Simulation summary

alpha-tellurium dioxide, Br_O defect, sublattice concentration 1/16
functional: BLYP
remark: doubtful: it includes the strain energy of another functional's geometry
substitution energy E_sub: 2.8 eV

Al5Ni2Zr (space group I4/mmm), Hf_Zr defect, sublattice concentration 1/5
functional: PET-OMAD-S (machine-learned potential)
substitution energy E_sub: 0.4 eV

Cd5MgSe4Te2 (space group P3m1), P_Se defect (site 3 of 4), sublattice concentration 1/12
functional: DFT (PBEsol)
substitution energy E_sub: 1.8 eV

AuAl (space group I4/mcm), Zn substituting for Al, 1 in 16
functional: optPBE-vdW
remark: doubtful: it includes the strain energy of another functional's geometry
substitution energy E_sub: 0.7 eV